DFT results

P₂TeO₇ [P-1] by r²SCAN -> avg. Bader vol. (P) 2.8 Å^3, avg. Bader vol. (Te) 16.2 Å^3, avg. Bader vol. (O) 15.6 Å^3
ZnFe₂V₃O₁₁ [P-1] by HSE06 -> calculated band gap 1.12 eV
Ca₆PtSb₂ [P-62m] by r²SCAN+rVV10 -> Drude plasma frequency 1.51 eV, √⟨v_F²⟩ 2.37 ×10⁵ m/s, λ × ρ_0 61.6 ×10⁻¹⁶ Ω m², ω_p,min 0.91 eV, ω_p,max 2.27 eV, electrical resistivity times electron mean free path (ρ·λ) for transport along the best axis 32.1 ×10⁻¹⁶ Ω m²
Cu₄Au₄Zn [I4/mmm] by r²SCAN -> interband ε_2 at 3 eV 8.1, interband ε_2 at 5 eV 5.0